Simulation summary

We ran r²SCAN on an O atom (bonded to 2 In and 1 Zn; 2.84 Å from the defect) at an O vacancy holding two H (charge +2; as one H on metal and a hydroxyl; the missing O was bonded to 1 In, 1 Ga and 1 Zn; nearest metals Zn at 1.9 Å, In at 2.1 Å, Ga at 2.7 Å, Zn at 3.4 Å and Zn at 3.4 Å) in low-density amorphous InGaZnO<sub>4</sub> (5.53 g/cm³) (remark: not checked against measurements; a learned potential made the glass; without the cell's charged background, about 0.2 eV higher per unit of positive charge; with the core hole its sign may differ) and found that its O 1s binding energy shift without final-state effects, relative to the O average in the defect-free film is -0.47 eV and its O 1s BE shift (initial state only, same atom, defective minus pristine) is 0.12 eV.